Simulation summary

AgCuAu2Sn2 in Cmme by vdW-DF3-opt2 => electronic density of states near the Fermi level (within about 0.4 eV) 0.326 states/eV per atom
Pd-In compound Pd7In in Fm-3m, Ag-on-In substitution (AgIn), sublattice concentration 1/4 by r2SCAN+SOC => electronic density of states near the Fermi level (within about 0.4 eV) 1.176 states/eV per atom
Ba-Sr-Ca-Pt compound BaSrCa2Pt in P2/m, La-on-Ca substitution (LaCa), sublattice concentration 1/12 by HSEsol => electronic density of states near the Fermi level (within about 0.4 eV) 0.675 states/eV per atom
yttrium scandium antimonide YScSb2 in P-3m1, neutral Sb interstitial (Sb_{i}), 36 atoms per supercell by DFT-LDA => electronic density of states near the Fermi level (within about 0.4 eV) 0.295 states/eV per atom
V-Pt compound V7Pt in Im-3m, Fe-on-Pt substitution (Fe_{Pt}), sublattice concentration 1/4 by HSE (remark: doubtful: the average over energy may be far from the value at the Fermi level itself, and can even change the other way) => electronic density of states near the Fermi level (within about 0.4 eV) 0.790 states/eV per atom
zirconium vanadium copper germanide ZrVCu2Ge4 in P4mm, In-on-Ge substitution (In_{Ge}) (next to 4 Cu and 4 V), sublattice concentration 1/16 by r2SCAN+SOC => electronic density of states near the Fermi level (within about 0.4 eV) 0.333 states/eV per atom
Ga2Al4N5As in Cm, C substituting for N (site 2 of 5), 1 in 10 by GGA-PBEsol => electronic density of states near the Fermi level (within about 0.4 eV) 0.025 states/eV per atom
indium gallium aluminum antimonide In4GaAlSb6 in Pmm2, Mg-on-In substitution (MgIn) (site 2 of 4), sublattice concentration 1/8 by r²SCAN (remark: doubtful) => electronic density of states near the Fermi level (within about 0.4 eV) 0.381 states/eV per atom
GaAl3N2As2 in P3m1, P-on-As substitution (PAs) (next to 4 Al), sublattice concentration 1/8 by r2SCAN+rVV10 => electronic density of states near the Fermi level (within about 0.4 eV) 0.092 states/eV per atom
A15 Nb3Si in Pm-3n, Mo substituting for Si, 1 in 8 by HSE => electronic density of states near the Fermi level (within about 0.4 eV) 0.741 states/eV per atom
L10 AuCu in P4/mmm by rev-vdW-DF2 => electronic density of states near the Fermi level (within about 0.4 eV) 0.295 states/eV per atom
scandium silver aluminum germanide Sc3AgAl3Ge2 in P31m by AM05 => electronic density of states near the Fermi level (within about 0.4 eV) 0.503 states/eV per atom
rock-salt InP in Fm-3m, Ge-on-P substitution (GeP), sublattice concentration 1/16 by HSE => electronic density of states near the Fermi level (within about 0.4 eV) 0.370 states/eV per atom
Mn-Fe-Pt-Ni compound Mn2FePt2Ni7 in Cmmm, neutral antisite Ni on the Mn sublattice (NiMn), 24 atoms per supercell by GGA-PBEsol => electronic density of states near the Fermi level (within about 0.4 eV) 1.077 states/eV per atom, spin polarization near the Fermi level -20.79 %, cell spin magnetic moment 26.02 μB, largest on-site spin moment 3.300 μB
Sr-Ca-Ag compound SrCa4Ag2 in P2_1/m, neutral Sr vacancy (VSr), 28 atoms per supercell by HSEsol => electronic density of states near the Fermi level (within about 0.4 eV) 0.680 states/eV per atom
La-Co-Ir compound La2CoIr3 in R-3m by PBEsol+SOC => electronic density of states near the Fermi level (within about 0.4 eV) 1.034 states/eV per atom
W-Cr-Mn compound WCrMn4 in F-43m, Mo-on-W substitution (MoW), sublattice concentration 1/4 by HSE => electronic density of states near the Fermi level (within about 0.4 eV) 0.876 states/eV per atom
Nb2C in Pnma by HSE => electronic density of states near the Fermi level (within about 0.4 eV) 0.217 states/eV per atom, G_H 141.6 GPa, modulus of elasticity (Hill average) 357.7 GPa, Hill-averaged Poisson ratio 0.264, aggregate compressional wave velocity V_P 7.464 km s⁻¹, transverse sound velocity v_t of the polycrystalline aggregate 4.230 km s⁻¹
hafnium titanium nickel silicide Hf2TiNi4Si4 in Immm by TM => electronic density of states near the Fermi level (within about 0.4 eV) 0.420 states/eV per atom
GaAl3N3As in Pm by GGA-PBEsol => electronic density of states near the Fermi level (within about 0.4 eV) 0.073 states/eV per atom
MgSn2 in R32, neutral Sn vacancy (next to 6 Mg and 6 Sn), 24-atom cell by MS-PBEl (remark: doubtful) => electronic density of states near the Fermi level (within about 0.4 eV) 0.480 states/eV per atom
Ru-Co-Cu compound Ru2Co3Cu5 in P-6m2, Fe-on-Ru substitution (FeRu), with 25% iron by r2SCAN+rVV10 => electronic density of states near the Fermi level (within about 0.4 eV) 0.659 states/eV per atom, spin polarization near the Fermi level -19.25 %, cell spin magnetic moment 12.97 μB, largest on-site spin moment 2.933 μB
Co-Pd-Ni compound Co2Pd3Ni3 in Cm, Al-on-Pd substitution (AlPd) (next to 4 Co, 5 Ni and 3 Pd), sublattice concentration 1/9 by HISS (remark: doubtful: the cells may be in different spin or electronic states, so their differences needn't come from the stated change) => electronic density of states near the Fermi level (within about 0.4 eV) 0.266 states/eV per atom, spin polarization near the Fermi level -18.49 %, cell spin magnetic moment 21.06 μB, largest on-site spin moment 2.062 μB
awaruite (Ni3Fe), Cd-on-Ni substitution (CdNi), sublattice concentration 1/24 by AM05 => electronic density of states near the Fermi level (within about 0.4 eV) 0.946 states/eV per atom, spin polarization near the Fermi level -62.78 %, largest on-site spin moment 2.832 μB
ordered ScTe0.25Se0.75 in Pmmm by r2SCAN+SOC => electronic density of states near the Fermi level (within about 0.4 eV) 0.645 states/eV per atom
IrSn2 in Fm-3m, Ti substituting for Sn, 1 in 16 by TPSS => electronic density of states near the Fermi level (within about 0.4 eV) 0.435 states/eV per atom
Ca-V-Ga compound CaV2Ga4 in I4/mmm, neutral antisite vanadium on the Ca sublattice, 28 atoms per supercell by GGA-PBEsol => electronic density of states near the Fermi level (within about 0.4 eV) 0.645 states/eV per atom, cell spin magnetic moment 0.021 μB, largest on-site spin moment 1.492 μB
La-Al-Sn compound La9AlSn2 in P4/mmm, Pb-on-Sn substitution (PbSn), sublattice concentration 1/4 by HSE => electronic density of states near the Fermi level (within about 0.4 eV) 0.995 states/eV per atom
yttrium indium selenide Y4InSe3 in I4/mmm by HSEsol => electronic density of states near the Fermi level (within about 0.4 eV) 0.238 states/eV per atom, G_H 45.39 GPa, modulus of elasticity (Hill average) 113.5 GPa, C11 189.1 GPa, C12 20.16 GPa, C13 19.69 GPa
hafnium zirconium molybdenum nitride HfZr4MoN6 in P3m1, Pb-on-Zr substitution (PbZr) (site 1 of 4), sublattice concentration 1/16 by r2SCAN+SOC => electronic density of states near the Fermi level (within about 0.4 eV) 0.353 states/eV per atom
magnesium nickel boride Mg2Ni3B in R-3m by r²SCAN => electronic density of states near the Fermi level (within about 0.4 eV) 0.444 states/eV per atom
titanium rhodium silicide Ti2Rh5Si in Pbam by SCAN => electronic density of states near the Fermi level (within about 0.4 eV) 0.378 states/eV per atom